When UPdSb2 (space group No. 129) is calculated with DFT (r2SCAN), the resistivity–mean free path product along the worst axis is 45.1 ×10⁻¹⁶ Ω m².
We ran r²SCAN+U on Mn7W(PO4)12 (space group No. 1) and found that its total spin magnetization with SOC is 5.00 μB per formula unit.
We ran DFT (r2SCAN) on VNi4Zn3 (space group P4/mmm) and found that its atomic volume is 11.6 Å^3/atom.
We ran DFT (r2SCAN) on Li3Sc3RhO8 (space group R-3m) and found that its CBM effective mass is 8.50 m_e.
We ran DFT (r2SCAN) on AgSn4 (space group No. 125) and found that its imaginary part of the interband dielectric function at 0.5 eV is 134, its imaginary part of the interband dielectric function at 0.75 eV is 89, its imaginary part of the interband dielectric function at 1 eV is 55, its imaginary part of the interband dielectric function at 1.25 eV is 48, its imaginary part of the interband dielectric function at 1.5 eV is 39 and its imaginary part of the interband dielectric function at 2 eV is 23.
We ran DFT (r2SCAN) on MgGaAs (space group C2) and found that its principal component of the electric field gradient at the magnesium site is 1.24 ×10²¹ V/m², its asymmetry parameter of the electric field gradient at Mg is 0.81, its magnitude of the Mg quadrupole coupling constant is 5.96 MHz, its highest NQR transition frequency for Mg is 1.63 MHz, its principal component of the electric field gradient at the gallium site is -12.2 ×10²¹ V/m² and its asymmetry parameter of the electric field gradient at Ga is 0.61.
We ran DFT (r2SCAN) on CsCaVO4 (space group No. 11) and found that its electron effective mass at 4° from the a axis is 4.6 m_e, its electron m* (∥ b) is 5.4 m_e and its effective electron mass at 4° to the ab-plane normal is 18 m_e.
When Rb2LiVS4 (space group No. 70) is calculated with r²SCAN+rVV10, the mean atoms-in-molecules (AIM) basin volume for Rb is 28.4 Å³, the mean atoms-in-molecules (AIM) basin volume for Li is 3.4 Å³, the mean atoms-in-molecules (AIM) basin volume for V is 9.6 Å³ and the mean atoms-in-molecules (AIM) basin volume for S is 36.8 Å³.